| crystal | symmetry | method | result |
|---|---|---|---|
| Ag3PS4 | Pmn2_1, orthorhombic | DFT (r2SCAN) | elastic constant C44 11.3 GPa; elastic constant C55 12.9 GPa; elastic constant C66 12.4 GPa |
| K2NaAlSb2 | Ibam, orthorhombic | r²SCAN+rVV10 | elastic constant C44 9.5 GPa; elastic constant C55 20.6 GPa; elastic constant C66 11.2 GPa |
| K2Mg[B6O7(OH)6]2·4H2O | P-1, triclinic | DFT (r2SCAN) | elastic constant C44 14.4 GPa; elastic constant C55 17.8 GPa; elastic constant C66 19.0 GPa; elastic constant C14 -0.6 GPa; elastic constant C15 -7.3 GPa; elastic constant C16 7.4 GPa |
| AgPdTe4 | P2/m, monoclinic | r²SCAN+rVV10 | elastic constant C44 23.9 GPa; elastic constant C55 31.2 GPa; elastic constant C66 36.4 GPa; elastic constant C15 11.5 GPa; elastic constant C25 20.1 GPa; elastic constant C35 -0.1 GPa |
| Y4AsS3 | I4/mmm, tetragonal | DFT (r2SCAN) | elastic constant C11 227 GPa; elastic constant C12 27.6 GPa; elastic constant C13 27.5 GPa; elastic constant C33 226 GPa; elastic constant C44 35.4 GPa; elastic constant C66 35.7 GPa |
| Zn2InAsO6 | C2/c, monoclinic | DFT (r2SCAN) | elastic constant C46 5.2 GPa |
| K2Mn3V2O8(OH)2 | C2/m, monoclinic | r²SCAN+U | elastic constant C11 101 GPa; elastic constant C12 34.6 GPa; elastic constant C13 43.7 GPa; elastic constant C22 123 GPa; elastic constant C23 47.2 GPa; elastic constant C33 134 GPa |
| BaSi(PO4)2 | C2/m, monoclinic | DFT (r2SCAN) | elastic constant C46 -3.0 GPa |
| Ta2CoP | P21/m | DFT (r2SCAN) | elastic constant C11 453 GPa; elastic constant C12 177 GPa; elastic constant C13 155 GPa; elastic constant C22 395 GPa; elastic constant C23 190 GPa; elastic constant C33 372 GPa |
| Y12Cu6Sn | Im-3, cubic | DFT (r2SCAN) | elastic constant C11 88.7 GPa; elastic constant C12 41.4 GPa; elastic constant C44 30.9 GPa |
| Ba2MgRuO6 | Fm-3m, cubic | DFT (r2SCAN) | elastic constant C11 214 GPa; elastic constant C12 94.9 GPa; elastic constant C44 92.0 GPa |
| cherepanovite (RhAs) | - | DFT (r2SCAN) | elastic constant C44 76.6 GPa; elastic constant C55 81.7 GPa; elastic constant C66 74.5 GPa |
| ScHfPtCu | F-43m, cubic | DFT (r2SCAN) | elastic constant C11 197 GPa; elastic constant C12 120 GPa; elastic constant C44 56.0 GPa |
| NiIr3O6 | P2/m, monoclinic | r²SCAN+U | elastic constant C11 500 GPa; elastic constant C12 194 GPa; elastic constant C13 108 GPa; elastic constant C22 381 GPa; elastic constant C23 130 GPa; elastic constant C33 393 GPa |
| La2YBi3 | P-3m1 | r²SCAN+rVV10 | elastic constant C11 95.8 GPa; elastic constant C12 28.4 GPa; elastic constant C13 41.5 GPa; elastic constant C33 82.9 GPa; elastic constant C44 46.5 GPa; elastic constant C14 18.4 GPa |
| Ba4TiIr3O12 | R-3m, rhombohedral | DFT (r2SCAN) | elastic constant C11 220 GPa; elastic constant C12 97.8 GPa; elastic constant C13 90.7 GPa; elastic constant C33 277 GPa; elastic constant C44 38.6 GPa; elastic constant C14 5.0 GPa |